Calculated properties

According to GGA-PBEsol, MgCdZn₂O₄ (magnesium cadmium zinc oxide) (Cmmm) (strained +0.75% in shear between [010] and [001]) has a calculated smallest direct gap of 0.830 eV.
According to mTASK, MgSSeZn (P4̄m2) (+3% (001) biaxial strain) has a calculated band gap of 3.94 eV.